Simulation summary

ScNbO4 (I41md, #109) by r²SCAN → net magnetic moment 0.0 μB/atom
tetragonal BaO2 (I4/mmm, #139) by r²SCAN → net magnetic moment 0.0 μB/atom
NaBa3Nd8Pd4O20 (I4, #79) by r²SCAN (remark: 4f moments left out; the magnetic order is undecided) → net magnetic moment 0.0 μB/atom
HfNF (P21/c) by r²SCAN → net magnetic moment 0.0 μB/atom